According to r2SCAN, the (010) surface plane of mcbirneyite (copper(II) orthovanadate) (outermost layer a half layer of Cu, subsurface O) has a vertical relaxation of surface copper (negative towards the centre of the slab) of -1.06 Å.

At the r²SCAN+rVV10 with HSE06 band edges level, N_S in BaS4SnZn (#43) (16b site (0.03, 0.38, 0.63), under growth conditions most favorable to the defect) shows a defect formation energy of the +2 charge state for EF at the valence band edge of 2.54 eV, a defect formation energy of the +1 charge state for EF at the valence band edge of 4.01 eV, a defect formation energy of the 0 charge state for EF at the valence band edge of 3.68 eV and a defect formation energy of the -1 charge state for EF at the valence band edge of 4.83 eV.

According to r²SCAN+rVV10, the (101) surface of Ag2GaAlTe4 (I-4) (ending in Ag over Te, Ag, Te and Al, from the bulk band edges) has a valence band maximum below the vacuum level of 5.2 eV.

According to HSE06, the (110) surface plane of AgGaS4Zn2 (#121) (outermost layer S, subsurface 2 Zn, from the bulk band edges) has an electron affinity χ of 4.1 eV.

At the r2SCAN level, a random mixed crystal of BaZr0.619Ti0.381O3 (#221) shows a mean nearest-neighbour Zr–O distance of 2.10 Å and a mean nearest-neighbour Ti–O distance of 2.02 Å.

According to r²SCAN with HSE06 band edges, Ge_Zr in monoclinic zirconium oxide (at the chemical potential limit most favorable to the defect) (remark: further charges may be stable) has a defect formation energy of the +2 charge state for EF at the valence band edge of -0.20 eV, a defect formation energy of the 0 charge state for EF at the valence band edge of 1.45 eV, a defect formation energy of the -1 charge state for EF at the valence band edge of 5.42 eV and a defect formation energy of the -2 charge state for EF at the valence band edge of 8.92 eV.

According to r2SCAN, a hole trapped by its own lattice distortion in GaN4PZn2 (#82) (remark: no self-trapped carrier was found) has a polaron binding energy of 0.00 eV.

According to r²SCAN with HSE06 band edges, Pr_Th in F6Rb2Th (#189) (remark: further charges may be stable) has a 0–0 transition energy for electron capture starting from charge state 0 of 6.02 eV, a Franck–Condon shift for electron capture at charge 0 of 2.75 eV, an average phonon energy ⟨ħω⟩ for electron trapping at a defect of charge 0 of 45 meV, a Huang–Rhys factor (lower bound) for electron capture in the 0 charge state of 60.8, a classical barrier for nonradiative electron capture in the 0 charge state of 0.97 eV and a luminescence peak if a centre of charge 0 captures an electron radiatively of 3.27 eV.

At the r²SCAN+rVV10 level, the (110) surface plane of Al2As4Eu3 (#15) (outermost layer AlAs, subsurface Eu) shows an on-site magnetic moment μ of the outermost Eu atoms of 6.86 μB.

At the HSE06 level, the (Li_i–Lu_Hf) defect complex in monoclinic hafnium dioxide (#14) (remark: some electrons of Lu_Hf–Li_i(-1) may be the host's own; some electrons of Lu_Hf–Li_i(-2) may be the host's own) shows a (-/2-) level relative to the valence band maximum of 5.60 eV and a (-/2-) level's depth below the conduction band minimum of 0.09 eV.

At the r²SCAN+rVV10 level, the (331) surface plane of vacancy-ordered double perovskite rubidium hexachlorozirconate (outermost layer 2 Cl (out of RbCl3), subsurface RbCl (out of RbCl3) and Zr) shows a vertical relaxation of surface chlorine (negative towards the centre of the slab) of -0.03 Å.

At the r²SCAN+rVV10 level, the (101) surface of SrAu2SnS4 (I222) (ending in half a plane of Au over S) shows an isotropic part of the surface stress tensor (positive for tension) of -1.3 N/m.